Calculated properties

crystal & symmetry & system & method & remark & result \\
\hline
ordered Hf0.5Zr0.5O2 & Pc, No. 7 & defect pair of a H interstitial and W on the Hf site, M_tot = 1 μ_B at q = -2, M_tot = 0 μ_B at q = -3, metastable state at q = -2 & r2SCAN meta-GGA & such barriers missed their lab check, and real ones can be far lower & ΔEb for electron capture, q = -2 (classical, from potential energy curves along the configuration coordinate) 0.05 eV; Marcus barrier for electron capture in charge state -2 0.04 eV \\
β-Ga2O3 & C2/m & Cd on Ga's site, on the Ga site with 6 O neighbours at a mean 2.00 Å, net spin 1 μB at charge 0 and 0 μB at charge -1 & HISS & the host also self-traps holes; from an extrapolated curve; such barriers missed their lab check, and real ones can be far lower & classical barrier for hole capture at charge state -1 (configuration-coordinate diagram) 0.08 eV \\
wurtzite AlN & - & Cl on the N site, M_tot = 1 μ_B at q = +1, M_tot = 0 μ_B at q = 0, metastable state at q = 0 & r2SCAN meta-GGA & such barriers missed their lab check, and real ones can be far lower & ΔEb for electron capture, q = +1 (classical, from potential energy curves along the configuration coordinate) 0.14 eV; Marcus barrier for electron capture in charge state +1 0.14 eV \\
bixbyite In2O3 & - & Te on the O site, M_tot = 1 μ_B at q = +3, M_tot = 0 μ_B at q = +2, metastable state at q = +3 & DD-r2SCAN & it has rearranged away from the named sites; one charge is never the lowest (negative U); one vibration describes it poorly; the host also self-traps holes; from an extrapolated curve; such barriers missed their lab check, and real ones can be far lower & classical barrier for hole capture at charge state +2 (configuration-coordinate diagram) 0.02 eV \\
monoclinic HfO2 & P2_1/c, No. 14 & defect pair of a vacant O site and Al on the Hf site, 3-fold Hf-coordinated O site, mean distance 2.08 Å, total magnetic moment 1 μB for q = 0 and 0 μB for q = -1, metastable configuration for q = -1 & HISS & such barriers missed their lab check, and real ones can be far lower & ΔEb for electron capture, q = 0 (classical, from potential energy curves along the configuration coordinate) 0.00 eV; Marcus barrier for electron capture in charge state 0 0.00 eV \\
rutile TiO2 & P42/mnm & Pt on Ti's site, net spin 2 μB at charge +2 and 1 μB at charge +1 & HISS & the spin is unsure; the carrier changes its orbital on the way; depends on the cell's size; the host also self-traps holes; from an extrapolated curve; such barriers missed their lab check, and real ones can be far lower & classical barrier for hole capture at charge state +1 (configuration-coordinate diagram) 0.01 eV \\
Si-I & - & defect pair of substitutional Sn and substitutional Ga, overall spin moment 1 μB when the defect charge is 0, 0 μB when it is -1 & HISS & the pair isn't bound at some charges; from an extrapolated curve; such barriers missed their lab check, and real ones can be far lower & ΔEb for electron capture, q = 0 (classical, from potential energy curves along the configuration coordinate) 0.95 eV; classical barrier for hole capture at charge state -1 (configuration-coordinate diagram) 0.07 eV \\
baddeleyite (ZrO2) & - & Ti on the Zr site, overall spin moment 0 μB when the defect charge is 0, 1 μB when it is -1 & HISS & such barriers missed their lab check, and real ones can be far lower & ΔEb for electron capture, q = 0 (classical, from potential energy curves along the configuration coordinate) 0.23 eV; Marcus barrier for electron capture in charge state 0 0.25 eV \\
rutile SnO2 & P4_2/mnm, No. 136 & Mg on the Sn site, overall spin moment 3 μB when the defect charge is +1, 2 μB when it is 0 & DD-r2SCAN & the same atoms are lower as another defect; the spin is unsure; from an extrapolated curve; such barriers missed their lab check, and real ones can be far lower & ΔEb for electron capture, q = +1 (classical, from potential energy curves along the configuration coordinate) 0.60 eV; Marcus barrier for electron capture in charge state +1 0.56 eV; classical barrier for hole capture at charge state 0 (configuration-coordinate diagram) 0.00 eV; Marcus barrier for hole capture in charge state 0 0.00 eV \\
alpha-quartz SiO2 & P3_221, No. 154 & defect pair of Hf on the Si site and F on the O site, M_tot = 1 μ_B at q = 0, M_tot = 0 μ_B at q = -1, metastable state at q = 0 & HSE06 hybrid DFT & one charge is never the lowest (negative U); it has rearranged away from the named sites; one vibration describes it poorly; such barriers missed their lab check, and real ones can be far lower & ΔEb for electron capture, q = 0 (classical, from potential energy curves along the configuration coordinate) 0.04 eV; Marcus barrier for electron capture in charge state 0 0.08 eV; Marcus barrier for hole capture in charge state -1 0.36 eV \\